Simulation summary

| compound | case | functional | remark | result |
|---|---|---|---|---|
| hydroxylated α-cristobalite SiO₂(101) (single silanols, 4.9 OH/nm²) | reaction O-H* + SnMe(NMe2)3 → O-SnMe(NMe2)2* + HNMe2 (first ligand exchange), lateral cell size 1.63 nm² | transition-state theory on HSE06-D3(BJ)//r²SCAN+rVV10 | r2SCAN+rVV10 missed its lab check on barriers; a barrierless path may exist | log10 of the rate constant (s⁻¹) for reaction from the adsorbed state at 100 °C 10.4; log10 of the rate constant (s⁻¹) for reaction from the adsorbed state at 200 °C 10.7; log10 of the rate constant (s⁻¹) for reaction from the adsorbed state at 300 °C 10.9; log10 of the rate constant (s⁻¹) for reaction from the adsorbed state at 400 °C 11.0 |
| amorphous multicomponent oxide with In, Ga and Zn cations in a mole ratio of 2:3:1 | metal with a share of the trapped electrons at an O vacancy holding one H (charge -1; with two electrons trapped on metals) | HSE06 on r²SCAN geometries | such values missed their lab check; a learned potential made the glass; some sites may ionize in a larger cell; some sites aren't minima in HSE06; some sites include a lasting rearrangement of the glass; most sites are probably less stable than at charge +1 | average magnitude of C_Q(⁷¹Ga) over 24 such Ga sites 21.7 MHz; minimum absolute ⁷¹Ga quadrupolar coupling constant C_Q among 24 sites where that atom is Ga 7.9 MHz; ⁷¹Ga nuclear quadrupole coupling constant C_Q (largest absolute value, 24 sites with Ga in that position) 36.3 MHz; 1σ spread of the ⁷¹Ga NQCC (C_Q, absolute value) across 24 Ga-occupied sites 7.8 MHz |
| non-crystalline HfO₂ layer over a non-crystalline InGaZnO₄ underlayer | O atom (bonded to 3 Hf at 2.02 to 2.15 Å; 0.5 Å from the defect's centre; 2.3 Å into the amorphous HfO2 from the interface) at an O vacancy (charge +2; 1.9 Å into the amorphous HfO2 from the interface) in a stack | r²SCAN ΔSCF on HSE06 geometries | atoms' shifts narrowly missed their lab check; one small model of the interface; includes a wider rearrangement of the stack; atoms move off their sites; the defect has rebonded away from its first site | core-level shift (CLS) of O 1s from its mean binding energy inside the pristine (defect-free) amorphous HfO₂ 0.46 eV |
| amorphous Ga2O3 | Ga atom (with a share of the trapped electrons; neighbours O at 1.82, 1.92 and 1.95 Å; nearest metal Ga at 2.33 Å; 3.89 Å from the defect) at interstitial H (charge -1; as a hydroxyl; nearest metals Ga at 2.5 Å, Ga at 2.5 Å, Ga at 2.8 Å, Ga at 2.9 Å and Ga at 3.1 Å) | DFT (r2SCAN) | not checked against measurements; a learned potential made the glass; metals trap two of the electrons; without the cell's charged background, about 0.2 eV higher per unit of positive charge; with the core hole its sign may differ | initial-state Ga 1s binding energy relative to the average for gallium in the defect-free film -0.30 eV; Ga 1s binding energy shift in the initial-state approximation, relative to the same atom without the defect -0.37 eV |